DFT results

Compound; System; Theory; Shortest C–Ni interatomic distance [Å]; Shortest C–Al interatomic distance [Å]; Bader charge on the carbon solute [e]; Dilation normal to the GB plane relative to the clean GB [Å]
interstitial C at the Σ3 (111)[1-10] symmetric tilt grain boundary in CsCl-type NiAl; 7.04 solute atoms per nm²; r2SCAN; 1.86; 2.03; -2.29; 0.20